Computed values

luzonite Ga0.75Al0.25As, H interstitial defect, alloy with ordered site occupancies
functional: r²SCAN
Bader charge of the H atom (defect charge +1): -0.31 e
Bader charge of the H atom (defect charge -1): -0.74 e